| Formula | Case | Functional | Remark | Result |
|---|---|---|---|---|
| reaction Ru(chd)(CO)3* + O* → Ru(cyclo[CH2CHCHCHCHCH])(CO)3* + OH* on Ru(0001) precovered with 5.0 O per nm² | 1.59 nm² cell, chd: 1,3-cyclohexadiene | harmonic transition-state theory on r2SCAN+rVV10//rev-vdW-DF2 | the same calculation in rev-vdW-DF2 missed its lab check on clean surfaces' barriers; may be too fast, as any rise to the separated fragments isn't counted | log10 k_fwd (s⁻¹ per site, unit coverages) at 200 °C -2.1; log10 k_fwd (s⁻¹ per site, unit coverages) at 300 °C 0.8; log10 k_fwd (s⁻¹ per site, unit coverages) at 400 °C 2.9 |
| HCHO(ads) → HCO(ads) + H(ads) on Si-terminated TaSi2(10-12) | - | harmonic transition-state theory on rev-vdW-DF2 | this method missed its lab check on barriers; the surface itself rearranges | log10 of the forward rate constant in s⁻¹ at 200 °C 3.1; log10 of the forward rate constant in s⁻¹ at 300 °C 4.9; log10 of the forward rate constant in s⁻¹ at 400 °C 6.1; log10 of the backward rate constant in site⁻¹ s⁻¹ at 300 °C and unit coverages 7.2; log10 of the reactive sticking probability at 300 °C 0.0 |
| *CH2N → *CH2 + *N on the Ni/Si-terminated NiSi(111) facet | - | harmonic transition-state theory on rev-vdW-DF2 | this method missed its lab check on barriers | log10 of the forward rate constant in s⁻¹ at 200 °C -2.1; log10 of the forward rate constant in s⁻¹ at 300 °C 0.7; log10 of the forward rate constant in s⁻¹ at 400 °C 2.7; log10 of the backward rate constant in site⁻¹ s⁻¹ at 300 °C and unit coverages -0.6 |
| the reaction CCHCHCHC* → CHCHCHC* + C* on Rh(111) precovered with 6.0 O per nm² | 1.01 nm² cell | harmonic transition-state theory on RPBE//rev-vdW-DF2 | - | log10 of the forward rate constant in s⁻¹ at 200 °C -10.1; log10 of the forward rate constant in s⁻¹ at 300 °C -6.1; log10 of the forward rate constant in s⁻¹ at 400 °C -3.4; log10 of the backward rate constant in site⁻¹ s⁻¹ at 300 °C and unit coverages 4.8 |
| dissociation of adsorbed MoO(OH)Cl2 into adsorbed MoOCl2 and OH on Si-terminated hexagonal MoSi2(10-11) | - | harmonic transition-state theory on RPBE//rev-vdW-DF2 | - | log10 of the forward rate constant in s⁻¹ at 200 °C 9.7; log10 of the forward rate constant in s⁻¹ at 300 °C 10.3; log10 of the forward rate constant in s⁻¹ at 400 °C 10.7; log10 of the backward rate constant in site⁻¹ s⁻¹ at 300 °C and unit coverages 3.3 |
| C2H5* + O* → CH3CH* + OH* on Mo(321) | - | harmonic transition-state theory on rev-vdW-DF2 | this method missed its lab check on barriers | log10 k_fwd (s⁻¹ per site, unit coverages) at 200 °C 0.3; log10 k_fwd (s⁻¹ per site, unit coverages) at 300 °C 2.4; log10 k_fwd (s⁻¹ per site, unit coverages) at 400 °C 3.9; log10 of the backward rate constant in site⁻¹ s⁻¹ at 300 °C and unit coverages 8.3 |
| dissociation of adsorbed Al(CH3) into Al* and CH3* on Al/Co-terminated CoAl(110) | - | harmonic transition-state theory on r2SCAN+rVV10//rev-vdW-DF2 | the same calculation in rev-vdW-DF2 missed its lab check on barriers; the slab's lower magnetic state isn't used | log10 of the forward rate constant in s⁻¹ at 200 °C -2.5; log10 of the forward rate constant in s⁻¹ at 300 °C 0.0; log10 of the forward rate constant in s⁻¹ at 400 °C 1.7; log10 of the backward rate constant in site⁻¹ s⁻¹ at 300 °C and unit coverages 5.5 |
| the reaction Al(CH3CH(CH3)O)I2* → Al(CH3CH(CH3)O)I* + I* on Al-terminated Al3Ti(110) | - | harmonic transition-state theory on optB88-vdW//rev-vdW-DF2 | the same calculation in rev-vdW-DF2 missed its lab check on barriers | log10 of the forward rate constant in s⁻¹ at 200 °C 11.0; log10 of the forward rate constant in s⁻¹ at 300 °C 11.3; log10 of the forward rate constant in s⁻¹ at 400 °C 11.4; log10 of the backward rate constant in site⁻¹ s⁻¹ at 300 °C and unit coverages 12.7; log10 of the reactive sticking probability at 300 °C 0.0 |
| reaction Al(CH3)3Cl* → Al(CH3)2Cl* + CH3* on Al-terminated γ-TiAl(110) | - | harmonic transition-state theory on RPBE//rev-vdW-DF2 | - | log10 of the forward rate constant in s⁻¹ at 200 °C 7.1; log10 of the forward rate constant in s⁻¹ at 300 °C 8.0; log10 of the forward rate constant in s⁻¹ at 400 °C 8.6; log10 of the backward rate constant in site⁻¹ s⁻¹ at 300 °C and unit coverages 4.8 |
| CH3CC(O)CCHCHC* + O* → CH2CC(O)CCHCHC* + OH* on Ir(111) | - | harmonic transition-state theory on optB88-vdW//rev-vdW-DF2 | the same calculation in rev-vdW-DF2 missed its lab check on barriers | log10 k_fwd (s⁻¹ per site, unit coverages) at 200 °C 1.6; log10 k_fwd (s⁻¹ per site, unit coverages) at 300 °C 3.6; log10 k_fwd (s⁻¹ per site, unit coverages) at 400 °C 5.0; log10 of the backward rate constant in site⁻¹ s⁻¹ at 300 °C and unit coverages 2.9 |
| reaction Sc(CH3NC(CH3)NCH2)(Me-amd)* → Sc(Me-amd)* + CH3NC(CH3)NCH2* on Al/Sc-terminated Al3Sc(111) | Me-amd: N,N'-dimethylacetamidinate | harmonic transition-state theory on RPBE//rev-vdW-DF2 | - | log10 of the forward rate constant in s⁻¹ at 200 °C -3.9; log10 of the forward rate constant in s⁻¹ at 300 °C -1.4; log10 of the forward rate constant in s⁻¹ at 400 °C 0.4; log10 of the backward rate constant in site⁻¹ s⁻¹ at 300 °C and unit coverages 3.7 |
| surface reaction COH(ads) → OH(ads) + C(ads) on Si-terminated MnP-type RhSi(011) (indexed with b < a < c) | - | harmonic transition-state theory on rev-vdW-DF2 | this method missed its lab check on barriers | log10 of the forward rate constant in s⁻¹ at 200 °C 3.3; log10 of the forward rate constant in s⁻¹ at 300 °C 4.9; log10 of the forward rate constant in s⁻¹ at 400 °C 6.1; log10 of the backward rate constant in site⁻¹ s⁻¹ at 300 °C and unit coverages -3.6 |